DFT results

| Crystal | Case | Theory | Closest Ti–H distance [Å] |
|---|---|---|---|
| one Ti atom on free-standing monolayer h-BN with a four-atom hole (one N and its three neighbours) whose 6 rim atoms each carry one H | at the transition state for passing through | r²SCAN+rVV10 | 2.24 |